Computed values

Task: estimate the MACE-MPA-0 (machine-learned potential) result for Pb₃Sn₂S₂Te₃ (C2, monoclinic).
Answer: volume per atom 31.3 Å^3/atom

Task: estimate the PBE+D3(BJ) result for a (311)-oriented LiCd surface (Fd3̄m, cubic) (7.8 Å slab) (remark: doubtful: it includes the strain energy of another functional's geometry).
Answer: surface formation energy 1.06 J/m^2

Q: What does PET-MAD-S 1.6 (machine-learned potential) give for SnCuS2 (P4mm) (remark: doubtful: it includes the strain energy of another functional's geometry)?
A: The formation energy is -0.21 eV per atom.

Task: estimate the HSE result for a (112̄0)-oriented In₃GaN₄ surface (R3m, rhombohedral) (3.4 Å slab).
Answer: VBM depth below vacuum 6.08 eV